Computed values

hcp Mg in P63/mmc
functional: r²SCAN
density ρ: 1.80 g/cm3
formation energy with respect to competing phases: -1 meV/atom
cohesive energy per atom: 1.71 eV/atom
electronic density of states at the Fermi level N(E_F): 0.35 per eV per atom
experiment: density 1.74 g/cm³ (cast), cohesive energy 146.4 kJ/mol, or 1.517 eV per atom (A3 (hcp), enthalpy of sublimation at 298 K)

δ′-LiAl3 in Pm-3m
functional: r²SCAN
density ρ: 2.28 g/cm3
formation energy with respect to competing phases: 13 meV/atom
cohesive energy per atom: 3.17 eV/atom
electronic density of states at the Fermi level N(E_F): 0.30 per eV per atom

ScPt2Si (scandium platinum silicide) in Cmcm
functional: r²SCAN
density ρ: 12.11 g/cm3
formation energy with respect to competing phases: -4 meV/atom
cohesive energy per atom: 6.23 eV/atom
electronic density of states at the Fermi level N(E_F): 0.25 per eV per atom

K3GaF6 in Fm-3m
functional: r²SCAN
density ρ: 3.04 g/cm3
formation energy with respect to competing phases: 24 meV/atom
cohesive energy per atom: 4.10 eV/atom